W (110), bare, reaction [C2H3O2]* + Ta(NMe2)5 → NMe2* + [C2H3O2]Ta(NMe2)4* (Ta(NMe2)5 = pentakis(dimethylamido)tantalum) at a full inhibitor layer of acetic acid (bound by AcOH → C2H3O2* + ½ H2; 7.4 per nm²), surface cell area 1.48 nm² by optB88-vdW//r2SCAN+rVV10 (remark: not checked against measurements; a surface atom is drawn up, over an unknown barrier; from a constrained structure, not a true saddle) -> E_TS − E(separated reactants) 7.03 eV, energy barrier with respect to the adsorbed state 7.86 eV